Calculated properties

Crystal; Space group; Case; Theory; Remark; Result
NiAgCu3; Imm2; under biaxial strain of +3% in the (001) plane; r²SCAN; -; DOS within ~0.2 eV of E_F 0.407 states/eV per atom
YSc2InN4; Pmmm; -; vdW-DF-cx; -; theoretical energy gap 0.68 eV
L12 TaCo3; Pm-3m; +2.4% biaxial strain in the (111) plane, other dimensions held; r²SCAN; -; wavenumber of the lowest-lying optical phonon at the Brillouin zone centre (negative if imaginary) 158.7 cm^-1
CrFe4Pd; F-43m; -; MACE-MPA-0 (machine-learned potential); -; "polycrystalline longitudinal sound velocity 6.187 km/s; transverse sound velocity v_t of the polycrystalline aggregate 3.345 km/s; Debye characteristic temperature from elastic data 477.6 K"
tetragonal BaTiO3; P4mm; -2.4% biaxial (110) strain at constant perpendicular cell length; r²SCAN; doubtful: two programs disagree under PBEsol; "minimum first-shell coordination distance d_min of Ti 1.855 Å; maximum distance from Ti to its first-shell neighbors 2.159 Å"
CdZnAl4O8; R3m; -; r²SCAN+rVV10; -; atomic volume 10.0 Å^3/atom
CsMgAgS2; Cmme; under biaxial strain of -3% in the (010) plane; r²SCAN+D3(BJ)-ATM+SOC; -; "strain energy 8.686 meV atom⁻¹; mean in-plane stress σ_∥ (positive = tensile) -1.798 GPa"
NiSn; P21/m; using the CuSn cell parameters; GGA-PBEsol; without LO-TO splitting; ω_max(Γ) 203 cm^-1